First-principles data

Task: estimate the r2SCAN+rVV10 result for the reaction [C5H14NSi]* + Si2Cl6 → Cl* + [C5H14NSi]Si(SiCl3)Cl2* at a full inhibitor layer of (dimethylamino)trimethylsilane (bound by SiMe3(NMe2) → SiC5H14N* + ½ H2; 2.0 per nm²) on W (110), bare (A = 1.48 nm² per cell) (remark: an unconfirmed saddle).
Answer: Si–N distance of the forming or breaking bond in the activated complex 1.89 Å, Si–Cl distance of the forming or breaking bond in the activated complex 2.82 Å and Cl–W distance of the forming or breaking bond in the activated complex 5.81 Å

Task: estimate the r2SCAN+rVV10 result for the reaction O-[C3H9Si]* + Hf(NMe2)4 → O-Hf(NMe2)3* + [C3H9Si]NMe2 (Hf(NMe2)4 = tetrakis(dimethylamido)hafnium) at a full inhibitor layer of (dimethylamino)trimethylsilane (bound by SiMe3(NMe2) + H* → SiC3H9* + C2H7N; 3.4 per nm²), less one molecule per cell, on OH-terminated amorphous InGaZnO4 (6.9 OH nm⁻²) (A = 1.16 nm² per cell) (remark: one patch of a glass that a learned potential made; the slab has a lower form).
Answer: Si–N distance of the forming or breaking bond in the activated complex 1.89 Å, Hf–O distance of the forming or breaking bond in the activated complex 2.28 Å, Si–O distance of the forming or breaking bond in the activated complex 2.01 Å and Hf–N distance of the forming or breaking bond in the activated complex 2.37 Å